DFT results

With TM, we obtain for RbAg3Te2 (C2/m) a calculated Eg of 0.3 eV.
With HSE06, we obtain for a Sb-on-Si substitution (6-fold site) in tantalum molybdenum silicide TaMoSi (P-62m) (1-in-9 replacement) a substitution energy of 3.1 eV.